{"compound": "clean W(110)", "system": "reaction Mo(CO)6 → Mo(CO)5* + CO* at a full inhibitor layer of benzenethiol (bound by PhSH → C6H5* + S* + ½ H2; 2.0 per nm²), less one molecule per cell,, cell footprint 1.48 nm², gas pressure set to 10 Pa", "method": "transition-state theory on r2SCAN+rVV10", "remark": "not checked against measurements; an upper limit; other bonds change too; with estimated vibrations", "log10(net TOF / s⁻¹) at 150 °C, without competing reactions": 4.2, "log10(net TOF / s⁻¹) at 250 °C, without competing reactions": 4.2, "log10(net TOF / s⁻¹) at 350 °C, without competing reactions": 4.1}
{"compound": "dehydrated amorphous SiO2 with 1.4 free OH groups per nm² and strained, exposed Si atoms", "system": "reaction MoCl5 → MoCl4* + Cl* at a full inhibitor layer of butanethiol (bound by BuSH → C4H9S* + H*; 0.7 per nm²), cell footprint 1.45 nm², gas pressure set to 10 Pa", "method": "transition-state theory on HSE06-D3(BJ)//r2SCAN+rVV10", "remark": "not checked against measurements; one patch of a glass that a learned potential made; the product can fall back, so it assumes a further step that takes 1 s; the slab has a lower form; with estimated vibrations", "log10(net TOF / s⁻¹) at 250 °C, without competing reactions": -2.3, "log10(net TOF / s⁻¹) at 400 °C, without competing reactions": -2.9, "log10(net TOF / s⁻¹) at 550 °C, without competing reactions": -4.7}
{"compound": "amorphous TiO2 with 4.1 OH per nm²", "system": "reaction O-H* + Hf(NMe2)4 → O-Hf(NMe2)3* + HNMe2 (Hf(NMe2)4 = tetrakis(dimethylamido)hafnium) at a full inhibitor layer of pyridine (bound by pyridine + H* → C5H6N*; 1.4 per nm²), 1.46 nm² cell, gas at 10 Pa", "method": "transition-state theory on HSE06-D3(BJ)//r2SCAN+rVV10", "remark": "not checked against measurements; from a constrained structure, not a true saddle; includes a rearrangement of the surface; one patch of a glass that a learned potential made; the reference layer relaxed to a lower form; with estimated vibrations", "log10(net TOF / s⁻¹) at 150 °C, without competing reactions": 4.1, "log10(net TOF / s⁻¹) at 250 °C, without competing reactions": 4.1, "log10(net TOF / s⁻¹) at 350 °C, without competing reactions": 3.7}
{"compound": "β-Si3N4(0001) surface with OH and NH densities of 6.0 and 6.0 nm⁻², respectively", "system": "reaction O-[C3H9Si]* + Ru(EtCp)2 → O-Ru(EtCp)* + [C3H9Si]EtCp (Ru(EtCp)2 = bis(ethylcyclopentadienyl)ruthenium) at a full inhibitor layer of (dimethylamino)trimethylsilane (bound by SiMe3(NMe2) + H* → SiC3H9* + C2H7N; 2.0 per nm²), less one molecule per cell,, cell footprint 1.50 nm², gas pressure set to 10 Pa", "method": "transition-state theory on ωB97M-V//r2SCAN+rVV10", "remark": "not checked against measurements; from a constrained structure, not a true saddle; the final products' energy is unknown; the slab has a lower form; with estimated vibrations", "log10(net TOF / s⁻¹) at 150 °C, without competing reactions": -58.4, "log10(net TOF / s⁻¹) at 250 °C, without competing reactions": -47.4, "log10(net TOF / s⁻¹) at 350 °C, without competing reactions": -39.9}